Simulation summary

Task: estimate the LDA result for TiZrCN (P4/mmm) (remark: without LO-TO splitting).
Answer: highest-frequency Γ mode without LO–TO splitting 625 cm-1